First-principles data

Formula	Symmetry	Case	Theory	Remark	Result
In3Se2S	#12	P at the S position (PS), 1 in every 6 substituted	r²SCAN+D3(BJ)	doubtful: the cells may differ in a second way, such as a distortion that only some of them made, so their differences needn't come from the stated change	ΔE_sub 2.3 eV
InAl4P2As3	I-4m2	Ti substituting for In, 1 in 5	HSE06 hybrid DFT	-	theoretical maximum bandgap in the neighbourhood of the Fermi energy 1.945 eV; theoretical HOMO-LUMO energy gap ΔEHL 1.945 eV; M_tot per cell 1 μ_B; maximum local spin moment 0.892 μ_B
Hf5Ga intermetallic	#65	(010) surface plane, t_film = 19.6 Å	SCAN+rVV10	-	average DOS within approximately ±0.2 eV of the Fermi level 1.289 states/eV per atom
iron cobalt tin nitride Fe2CoSnN	#123	neutral vacant Co site (VCo), 30-atom simulation cell	r²SCAN+rVV10	-	average DOS within approximately ±0.4 eV of the Fermi level 0.616 states/eV per atom; spin polarization ratio near the Fermi energy -34.10 %; M_tot per cell 30.02 μ_B; maximum local spin moment 2.307 μ_B
TiCoAgAl intermetallic	#99	(110) surface plane, t_film = 16.1 Å	HSE06 hybrid DFT	doubtful: it includes the strain energy of another functional's geometry	E_surf 1.3 J m⁻²
lutetium tantalum oxide LuTaO4	#12	(110) surface plane, t_film = 11.3 Å	HSEsol+SOC	-	theoretical band gap 5.6 eV
GeAsSe	C2/m	sheet, 2 layers	rVV10	-	ionization potential (IP) 4.9 eV
scandium hafnium nitride ScHf3N2	#164	neutral H interstitial (H_i), 36-atom simulation cell	GGA-PBEsol	-	average DOS within approximately ±0.4 eV of the Fermi level 0.679 states/eV per atom